Simulation summary

Task: estimate the ωB97M-V//ωB97X-D3(BJ) result for the gas-phase dissociative electron attachment e⁻ + CrO2H(OiPr) → CrO2(OiPr) + H⁻ (remark: not checked against measurements; the double hybrid and the other functionals disagree).
Answer: minimum energy thermochemically required for the reaction at 0 K 1.42 eV

Q: What does transition-state theory on optB88-vdW//r2SCAN+rVV10 give for the reaction H2 → H* + H* on clean (001) surface of C54-TiSi2 (surface cell area 1.57 nm², p = 10 Pa) (remark: r2SCAN+rVV10 missed its lab check on barriers; assumes that the H is carried off; the slab has a lower form)?
A: The log₁₀ of the net reaction rate per surface site (s⁻¹) at 150 °C, side reactions ignored is 2.2, the log₁₀ of the net reaction rate per surface site (s⁻¹) at 250 °C, side reactions ignored is 2.3, the log₁₀ of the net reaction rate per surface site (s⁻¹) at 350 °C, side reactions ignored is 2.4 and the log₁₀ of the net reaction rate per surface site (s⁻¹) at 450 °C, side reactions ignored is 2.4.

Q: What does RPBE//rev-vdW-DF2 give for BH2Br(ads) → BH2(ads) + Br(ads) on the Mo(110) surface (remark: the saddle is mainly another motion than the bond's breaking)?
A: The forward activation barrier from the adsorbed reactant is 0.07 eV and the apparent activation energy relative to the gas-phase reactant is -2.09 eV.

Task: estimate the PBE0-D3(BJ)//ωB97X-D3(BJ) result for the gas-phase dissociative ionization e⁻ + SiCl3(OMe) → SiCl3⁺ + OCH3 + 2 e⁻ (remark: not checked against measurements).
Answer: minimum energy thermochemically required for the reaction at 0 K 12.66 eV

Q: What does r2SCAN ΔSCF on HSE06 geometries give for an N atom (bonded to 3 Si at 1.61 to 1.73 Å; 3.4 Å from the defect's centre; 5.6 Å into the amorphous Si3N4 from the interface at the N face (000-1) of Al0.25Ga0.75N) at an N vacancy (charge 0; spin moment 1 μB; 3.4 Å into the amorphous Si3N4 from the interface at the metal face (0001) of Al0.25Ga0.75N) in a stack of Si3N4 on polar-face Al0.25Ga0.75N (remark: atoms' shifts narrowly missed their lab check; one small model of the interface; the mean of any spin-split line)?
A: The ΔBE (N 1s, same atom, with defect minus without) is -0.56 eV.

Q: What does DD-PBE0 on HSE06 geometries give for the vacancy–P complex (V_C–P_C) in 4H-SiC (4H polytype, charge 0, spin 1/2, on the hexagonal site of C and the quasi-cubic site of C, about Cs symmetry, nucleus: C with 4 Si at 1.88 to 1.92 Å, 1.92 Å from the atom with the most spin, mean of 2 alike) (remark: this charge is never the stable one)?
A: The isotropic ¹³C hyperfine coupling constant is 31.8 MHz, the ¹³C anisotropic hyperfine parameter b (A∥ = a + 2b) is 7.28 MHz and the Voronoi spin population of the atom is 0.072 electrons.

Q: What does r2SCAN+rVV10//rev-vdW-DF2 give for cyclo[CH(SiI2)CHCHCHCH]* + * → cyclo[CH(SiI)CHCHCHCH]* + I* on CoSi(100) (Co/Si-terminated) (remark: the same calculation in rev-vdW-DF2 missed its lab check; a bond is so stretched that an adsorbate may be little more than its pieces; the slab's lower magnetic state isn't used)?
A: The forward activation barrier from the adsorbed reactant is 0.46 eV.

Task: estimate the rev-vdW-DF2//r2SCAN+rVV10 result for the reaction BH3(g) → BH2* + H* (dissociative adsorption; BH2 goes to the Sn atom and H to the Si atom) at the two atoms of one dimer (bare Si and bare Sn) on 2×1 reconstruction of the clean Si(001) surface (in-plane supercell area 2.36 nm²) (remark: r2SCAN+rVV10 missed its lab check on barriers).
Answer: activation barrier from the adsorbed state 0.26 eV, apparent barrier referenced to separated reactants -1.21 eV and energy barrier of the reverse step 0.24 eV